Calculated properties

Calculations on trigonal ordered Mg0.5Cd0.5Te (P3m1) with PET-MAD-S 1.6 (machine-learned potential) yield a V/N of 34.5 A^3/atom.

Calculations on orthorhombic BaSrZr2O6 (Amm2) (+2.25% shear strain between [100] and [010]) with DFT (PBEsol) yield a me* of 0.52 m_e.